First-principles data

When orthorhombic intermetallic Ti8InPbSn2 (space group Imm2) is calculated with DFT (LDA), the density of states within about 0.4 eV of the Fermi level is 1.077 states/eV per atom.
We ran DFT-PBEsol on neutral antisite Pt on the Ni sublattice (Pt_Ni) in rhombohedral strontium platinum nickel oxide (Sr2PtNiO6) (space group R-3) (40-atom supercell) and found that its density of states within about 0.4 eV of the Fermi level is 0.592 states/eV per atom.